Simulation summary

At the r2SCAN+rVV10 level, ordered Hg0.5Cd0.5Sb (P2_12_12_1) shows a crystal density of 7.96 g cm⁻³, a formation energy with respect to competing phases of 19 meV/atom and an atomization energy per atom of 1.94 eV/atom.
According to r2SCAN+rVV10, MgI (P6_3/mmc) has a total magnetic moment per atom of 0.00 Bohr magnetons per atom.
According to G0W0 from r2SCAN, ScAlB2O6 (R-3) has a theoretical minimum direct band gap (G0W0+SOC) of 8.28 eV and a theoretical E_g,dir − E_g (G0W0+SOC) of 0.32 eV.
At the r²SCAN level, InCa3Te4(110) (Pm-3m) shows a work function φ of 3.80 eV.
According to r²SCAN, AlNi2Mg (Fm-3m) has an E_f of -0.40 eV/atom.
According to HSE06 with independent particles, WCrFeO6 (P312) (wavelength: 193) has a linear absorption coefficient at a wavelength of 193 nm from HSE06 hybrid-functional bands of 91.85 per μm and an ion-clamped IPA dielectric constant computed on HSE06 bands of 6.12.
At the r2SCAN+rVV10 level, InTe3 (Cmcm) shows a mean atomic volume of 30.7 A^3/atom.
At the r2SCAN with the coupling to phonons level, ZrScN2 (R-3m) (spin-orbit: if heavy) shows an electronic heat capacity coefficient calculated with r2SCAN, after any correction for spin-orbit interaction of 3.53 mJ/(mol K²).
At the TASK level, Ti3MgLa2Ba2O12 (R-3m) shows a theoretical direct–fundamental bandgap difference (TASK) of 0.00 eV.
According to HSE, LuSb3O6 (Pc) has a theoretical E_gap of 3.70 eV.
According to HSE06, with a core hole and no reference, CsW6Sb2O26N (R3) (element: O) has an average O 1s core-electron binding energy (CEBE) computed with a core hole in HSE06 of 527.31 eV.
According to optB86b-vdW, PbS (P4/ncc) has a theoretical E_gap of 1.21 eV. As measured, PbS (phase not stated) has a band gap of 0.4 eV (298 K, depends on assumed effective masses, p-n junction measurements).